## polar orthorhombic (Pca21) ZrO2, (101) thin film, 0% biaxial misfit strain, collective polarization reversal passing through the tetragonal structure
r2SCAN+rVV10 results
mean travel of the anions relative to the cations: 0.577 Å
effective charge of an anion over its travel: -1.97 e

## polar orthorhombic (Pca21) ZrO2 with Zn on 3.12% of the cation sites and compensating vacancies on 1.56% of the O sites, (111) film, +2% biaxial strain, Zr31ZnO63 SQS cell, homogeneous polarization switching with polar and spacer layers interchanged
r2SCAN+rVV10 results
mean travel of the anions relative to the cations: 0.487 Å
effective charge of an anion over its travel: -1.96 e

## hexagonal wurtzite AlN with 2.08% anion-site P doping, Al48PN47 cell at zero stress, uniform ferroelectric switching through the h-BN-like structure
r2SCAN+rVV10 results
mean travel of the anions relative to the cations: 1.184 Å
effective charge of an anion over its travel: -2.97 e

## polar orthorhombic (Pca21) HfO2 with La on 12.5% of the cation sites and compensating vacancies on 3.12% of the O sites, (001) film at -2% biaxial strain, one quasi-random Hf28La4O62 cell, uniform polarization reversal with oxygen crossing the cation planes, through Pbcm
r2SCAN+rVV10 results
remark: the polar phase is strongly distorted
mean travel of the anions relative to the cations: 0.847 Å
effective charge of an anion over its travel: -1.99 e